{"compound": "BeCu2Br4", "space_group": "I-42m", "system": "(100) facet, 14.0 Å film", "method": "LDA", "ionization potential [eV]": 5.94}
{"compound": "Ni6Co4CuAl", "space_group": "Imm2", "method": "GGA-PBEsol", "net moment [μB per atom]": 0.74}